Computed values

Li2TaSbO6(11-20) surface in #148, 10.3 Å slab | GGA-PBEsol | surface energy σ 1.42 J m⁻²
TiVO4 in Cmmm, (010) surface, 13.0 Å film | AM05 | DOS within ~0.2 eV of E_F 0.386 states/eV per atom | spin polarization near the Fermi level 99.42 % | maximum local spin moment 1.053 μB
TaAsO(010) surface in #14, 5.6 Å slab | r²SCAN | average distance from each atom to its closest neighbor 2.106 angstrom | distance between the top and bottom atomic planes of the slab 4.296 angstrom | smallest interatomic separation 1.913 angstrom
ScZr3Si4 in #44 | PET-MAD-S 1.6 (machine-learned potential) (remark: without LO-TO splitting) | highest phonon wavenumber at q = 0 (without LO–TO splitting) 394 cm^-1
Ni3Au3Sn2 in R-3m, Zn substituting for Au (8-fold site), 8.33% Zn | r2SCAN+rVV10+SOC | DOS within ~0.4 eV of E_F 0.457 states/eV per atom
HfSnO4 in #65, F_{O} center (next to 1 Hf and 2 Sn), 1 in every 16 substituted | GGA-PBEsol | calculated widest DOS gap near the Fermi level E_F 2.042 eV | calculated energy gap between occupied and unoccupied states 0.000 eV
bridgmanite (MgSiO3) in Pnma, (001) surface, 4.8 Å film | LDA | calculated minimum direct band gap 3.583 eV; vs observed: bulk MgSiO3 (enstatite, Pbca): band gap 8.8 eV (300 K, normal-incidence specular reflectance)
TaWC in #156 | GGA-PBEsol | formation energy -0.39 eV atom⁻¹